With DFT (PBEsol), we obtain for Ga₃AlBAs₅ (space group Imm2) a bulk modulus B0 of 79 GPa.